Simulation summary

Formula; Case; Theory; Remark; Result
amorphous InGaZnO4 with 6.9 OH per nm²; "surface O atom (bonded to In, and to B of the adsorbate; 0.1 Å above the adsorbate-free surface's top heavy atom) beside the adsorbed product of the step O-BCl2* + H2O → O-BCl(OH)* + HCl (earlier: BCl3 binds at O-H and loses Cl as HCl), coverage 0.86 per nm²"; PBEsol ΔSCF on r2SCAN+rVV10 geometries; "its lab check passed, but had no case like this; one small patch, and a learned potential made the glass; the surface is metastable, as it has a lower form; the product may have lower forms"; "O 1s core-level binding energy (CLBE, from the surface's pre-adsorption vacuum level, aligned to one measured peak) 535.52 eV; O 1s chemical shift referenced to the substrate's own O 1s line 0.88 eV"
amorphous HfO2 with one added Ti atom; charge state +3, ground-state site in each structural model, averaged over models; r2SCAN; "this method missed its lab check; a learned potential made the glass"; NN distance around Ti 1.87 angstrom